Computed values

We ran r2SCAN+rVV10 on BeHI [#19] and found that its mass density is 4.00 g/cm^3, its formation energy ΔEcp relative to the most competing phases is 30 meV per atom and its E_coh is 2.91 eV per atom.
We ran r2SCAN on LiPbO(OH) [#129] and found that its DOS effective mass of electrons mde is 2.21 m_0, its effective electron mass mn* in the direction of lowest mass is 0.27 m_0, its effective electron mass mn* in the direction of largest mass is 28.49 m_0, its splitting between the lowest and next conduction bands at the conduction band minimum is 0.52 eV, its density of states effective mass of holes mdh is 3.33 m_0 and its mh* along the lightest direction is 0.49 m_0.